First-principles data

At the DFT-PBEsol level, a free-standing 2D crystal of Mn2TaS6 shows a density of states within about 0.4 eV of the Fermi level of 0.390 states/eV per atom, a spin polarisation near the Fermi level of -50.49 % and a largest spin moment on one atom of 2.418 μB.

According to DFT (LDA), the (100) surface of Cs2GeI4 (space group I4/mmm) (11.6 Å film) (remark: doubtful: it includes the strain energy of another functional's geometry) has a surface energy of 0.2 J/m².

At the r2SCAN+rVV10 level, Zn3Au2Sc2 (space group C2/m) shows a density of states within about 0.2 eV of the Fermi level of 0.485 states/eV per atom.

At the DFT-HSE06 level, Pb substituting for Ni in V3Ni (space group Pm-3n) (1 in 8) shows a substitution energy of 2.3 eV.

According to PBEsol+DMFT, the (110) surface of Fe5Co4 (space group I4/mmm) (5.9 Å film) has a largest lasting moment of a d shell in the paramagnet of 2.498 μB and a largest instantaneous moment of a d shell of 2.736 μB.

At the DFT-PBEsol level, VZr2N2 (space group C2/m) shows a formation energy of -1.5 eV per atom.

At the DFT-PBEsol level, Ga substituting for Cd (site 2 of 2) in MgCd2Zn3Se6 (space group Cm) (1 in 6) (remark: doubtful) shows a substitution energy of 0.8 eV.

At the HSE12 level, the (110) In2AuPd surface (space group P4/mmm) (7.0 Å thick layer) (remark: doubtful: the k-mesh, or the interpolation on it, may be too coarse) shows a density of states within about 0.2 eV of the Fermi level of 0.270 states/eV per atom.

At the DFT-HSE06 level, a free-standing 2D crystal of LaOAt shows an electron affinity of 2.2 eV.

At the DFT-r2SCAN level, Ir substituting for Pt (4-fold site) in Ba2Pt3AuGa4 (space group P-4m2) (1 in 12) shows a density of states within about 0.4 eV of the Fermi level of 0.518 states/eV per atom.

According to DFT-PBEsol, an O_N center (next to 3 Nb and 3 V) in V2Nb3N5 (space group P-6m2) (substitution level 1/20) has a density of states within about 0.4 eV of the Fermi level of 0.171 states/eV per atom.

At the DFT-r2SCAN level, CoHf6Se2 (space group P31m) shows a lattice constant a of 7.436 Å and a lattice constant c of 3.495 Å.

At the HISS level, NbNiSi2 (space group P4/nmm) shows a magnetic moment of 0.2 μB per atom.

At the DFT-r2SCAN level, YLa2Sb2 (space group P4/mbm) shows a density of states within about 0.4 eV of the Fermi level of 0.835 states/eV per atom.

According to DFT-PBEsol, ZnRhCoB (space group P21) has a density of states within about 0.4 eV of the Fermi level of 0.631 states/eV per atom and an energy of mixing from Rh2ZnB and Co2ZnB in the Cmcm structure of 38.82 meV/atom.

At the DFT-r2SCAN level, a W_Sn center in A15 SnNb3 (substitution level 1/8) shows a density of states within about 0.4 eV of the Fermi level of 0.981 states/eV per atom.

According to MACE-MPA-0 (machine-learned potential), a Va_Nb^0 center (site 3 of 3) in V2Nb3C2N3 (space group P3m1) (40-atom host supercell, chemical potentials taken from the elemental phases) has a formation energy of 2.7 eV.

At the DFT-HSE06 level, a Va_Ba^0 center in RuCaBa2O6 (space group I4/m) (30 atoms per supercell) (remark: not the ground state) shows a density of states within about 0.4 eV of the Fermi level of 0.071 states/eV per atom, a spin polarisation near the Fermi level of 84.44 %, a net spin moment of the cell of 4 μB and a largest spin moment on one atom of 1.149 μB.

At the rVV10 level, a free-standing 2D crystal of Pt2SnVSe8 (space group C2/m) (1 layer thick) shows a cleavage energy of 0.5 J/m².

According to DFT-r2SCAN, a Va_Ag^0 center (site 3 of 3) in Ag5Pt (space group P4/mmm) (supercell of 24 atoms, under platinum-rich conditions) has a formation energy of 1.1 eV.

At the BLYP+D3(BJ) level, In2Ga5P6As (space group P1) shows a calculated widest gap near the Fermi level of 0.930 eV and a calculated gap between filled and empty levels of 0.930 eV.

According to DFT-r2SCAN, GaRuV (space group I4mm) has a formation energy of -0.4 eV per atom.

At the HSE12s level, CrSeI (space group P21/m) shows a calculated band gap of 1.4 eV.

At the N12 level, the (11-20) surface of Ti3AgTe6 (space group R-3) (6.6 Å film) shows a density of states within about 0.2 eV of the Fermi level of 0.826 states/eV per atom.

At the DFT-PBEsol level, the (100) Pd6LaTe2 surface (space group I4mm) (4.1 Å thick layer) shows a surface energy of 1.0 J/m².

At the DFT-r2SCAN level, the (100) AuWTa surface (space group P4/nmm) (6.6 Å thick layer) shows a calculated band gap of 0.0 eV.

According to rVV10, a Va_Se^0 center (next to 3 Hf) in TiHf3S4Se4 (space group P-3m1) (36-atom host supercell, chemical potentials taken from the elemental phases) has a formation energy of 3.4 eV.

At the DFT-r2SCAN level, an Al_Sn center in SnCdCu2S3Se (space group Cm) (substitution level 1/4) shows a substitution energy of -1.7 eV.

According to DFT-HSE06, a Sc_Y center in CuY2Mg3 (space group R-3m) (substitution level 1/8) has a density of states within about 0.4 eV of the Fermi level of 0.681 states/eV per atom.

At the DFT-r2SCAN level, Ga substituting for Se in YSeO3F (space group P21/c) (1 in 4) shows a substitution energy of 0.6 eV.

At the PET-OMat-S (machine-learned potential) level, TaNb3Cr8 (space group P-4m2) shows a bulk modulus of 220 GPa.

At the HISS level, a (001)-oriented slab of VHfO4 (thickness ≈ 10 Å, indexed as {110} in the underlying tetragonal cell) shows a magnetic moment of 0.2 μB per atom.